At the RPBE level, cubic rhodium metal [No. 225] (under equibiaxial tensile strain in the (100) plane, relaxed along the normal) shows a mean in-plane true stress σ$_{∥}$ (biaxial ε = 0.8%) of 3.15 GPa, a mean in-plane true stress σ$_{∥}$ (biaxial ε = 2%) of 7.35 GPa, a mean in-plane true stress σ$_{∥}$ (biaxial ε = 4%) of 13.0 GPa and a mean in-plane true stress σ$_{∥}$ (biaxial ε = 6%) of 17.1 GPa.
At the RPBE level, orthorhombic nickel monosilicide [No. 62] (structure type MnP, b < a < c, biaxial tension with ε$_{xx}$ = ε$_{yy}$ and σ$_{zz}$ = 0, z ⊥ (100)) (remark: not well converged with the k-mesh, so an early peak may not be real) shows a mean in-plane true stress σ$_{∥}$ (biaxial ε = 7.5%) of 11.5 GPa, a mean in-plane true stress σ$_{∥}$ (biaxial ε = 7.8%) of 11.2 GPa and a mean in-plane true stress σ$_{∥}$ (biaxial ε = 8%) of 10.5 GPa.
According to RPBE, trigonal silicon dioxide [No. 152] (low-quartz structure, stretched by the same strain along both in-plane axes of (0001), thickness free to change) (remark: past the peak, where the crystal may have given way; past the first instability in r2SCAN) has a mean in-plane true stress σ$_{∥}$ (biaxial ε = 35%) of 42.4 GPa.
At the RPBE level, MoSi2 [I4/mmm] (C11b structure, in biaxial tension in (100), equal strains in the plane, free along its normal) (remark: past the first instability in r2SCAN) shows a mean in-plane true stress σ$_{∥}$ (biaxial ε = 10%) of 27.1 GPa, a mean in-plane true stress σ$_{∥}$ (biaxial ε = 12%) of 28.0 GPa, a mean in-plane true stress σ$_{∥}$ (biaxial ε = 13%) of 27.8 GPa and a mean in-plane true stress σ$_{∥}$ (biaxial ε = 14%) of 26.0 GPa.
According to r2SCAN, cubic germanium [No. 227] (under equibiaxial tensile strain in the (110) plane, relaxed along the normal) has a mean in-plane true stress σ$_{∥}$ (biaxial ε = 12%) of 11.6 GPa, a mean in-plane true stress σ$_{∥}$ (biaxial ε = 14%) of 12.2 GPa, a mean in-plane true stress σ$_{∥}$ (biaxial ε = 16%) of 12.3 GPa and a mean in-plane true stress σ$_{∥}$ (biaxial ε = 18%) of 12.2 GPa.
At the PBEsol level, hexagonal silicon carbide [No. 186] (4H polytype, (0001) biaxial tension, equal in-plane strains, zero stress normal to the plane) shows a mean in-plane true stress σ$_{∥}$ (biaxial ε = 12%) of 41.9 GPa, a mean in-plane true stress σ$_{∥}$ (biaxial ε = 14%) of 44.4 GPa, a mean in-plane true stress σ$_{∥}$ (biaxial ε = 16%) of 46.1 GPa, a mean in-plane true stress σ$_{∥}$ (biaxial ε = 18%) of 47.0 GPa, a mean in-plane true stress σ$_{∥}$ (biaxial ε = 20%) of 47.3 GPa and a mean in-plane true stress σ$_{∥}$ (biaxial ε = 22%) of 47.1 GPa.
At the PBEsol level, cubic carbon [No. 227] (under equibiaxial tensile strain in the (111) plane, relaxed along the normal) shows a mean in-plane true stress σ$_{∥}$ (biaxial ε = 0.8%) of 9.85 GPa, a mean in-plane true stress σ$_{∥}$ (biaxial ε = 2%) of 23.3 GPa, a mean in-plane true stress σ$_{∥}$ (biaxial ε = 4%) of 42.5 GPa, a mean in-plane true stress σ$_{∥}$ (biaxial ε = 6%) of 58.0 GPa, a mean in-plane true stress σ$_{∥}$ (biaxial ε = 8%) of 70.4 GPa and a mean in-plane true stress σ$_{∥}$ (biaxial ε = 10%) of 80.1 GPa.